First-principles data

B on Si's site in beta-Si3N4 (space group P63/m) (charge -1, no free-carrier scattering, 1e20 defects/cm³, averaged over directions) was studied in HSE06 (partly with r2SCAN force constants) + T-matrix and Boltzmann transport (remark: the same calculation in r2SCAN missed its lab check on dopants that give free carriers; the defect's scattering is probably a little low; this method makes the pure crystal's conductivity far too high), where its additional thermal resistivity at 300 K equals 1.0 m K/kW.